We ran PBE on B2 La3 N3 Ni2(100) surface [I4/mmm, no. 139] (thickness t = 7.4 Å) and found that its vacuum work function is 2.59 eV.
When the (010) surface of Pt2Mo-type VNi2 [Immm] (7.0 Å film) is calculated with PBEsol, the vacuum work function is 4.60 eV.
We ran vdW-DF-cx on a 2D sheet of Mo1 Re1 S4 [Cm, no. 8] (2 layers thick) and found that its vacuum work function is 4.47 eV.
In the lab, Tc (P63/mmc) shows a work function of 4.88 eV (polycrystal). When the (10-10) surface of hcp Tc [P63/mmc] (11.8 Å film) is calculated with vdW-DF, the vacuum work function is 4.14 eV.
When the (110) surface of KHg2 [Imma] (4.5 Å film) is calculated with PBE, the vacuum work function is 2.78 eV.
In the lab, the (110) surface of Ag (Fm-3m) shows a work function of 4.52 eV (single crystal, (110) face, photoelectric). When fcc elemental silver(110) surface (thickness t = 5.7 Å) is calculated with revPBE+D3(BJ), the vacuum work function is 4.01 eV.
We ran optB88-vdW on a 2D sheet of Hf1 S8 Ta1 Zr2 [P2, no. 3] (2 layers thick) and found that its vacuum work function is 5.62 eV.
When the (110) surface of TiPdZn2 [P4/mmm] (8.5 Å film) is calculated with PBEsol, the vacuum work function is 4.39 eV.
When the (110) surface of Li2PdIn [F-43m] (4.5 Å film) is calculated with PW91, the vacuum work function is 3.66 eV.
When Ge1 Mo1 Si3 W1(010) surface [Amm2, no. 38] (thickness t = 6.9 Å) is calculated with r²SCAN, the vacuum work function is 4.28 eV.
When a substitutional Ta impurity at the W site in a sheet of tungsten telluride (Ta doping level: 25%) is calculated with PBEsol, the vacuum work function is 4.73 eV.
When Cu1 S1 Se1(100) surface [Pca21, no. 29] (thickness t = 12.0 Å) is calculated with WC, the vacuum work function is 5.25 eV.
We ran r²SCAN on orthorhombic molybdenum nickel boride(010) surface (thickness t = 4.5 Å) and found that its vacuum work function is 5.02 eV.
We ran revTPSS on a substitutional Pb impurity at the Sc site in a sheet of Sb1 Sc1 Te3 (on 1 of 4 sublattice sites) (remark: doubtful) and found that its vacuum work function is 5.34 eV.
We ran r²SCAN on a 2D sheet of Se4 Sn1 Ta1 [P2/m, no. 10] (2 layers thick) and found that its vacuum work function is 5.39 eV.
When the (001) surface of Rh3Te4 [C2/m] (11.9 Å film) is calculated with PBE, the vacuum work function is 4.69 eV.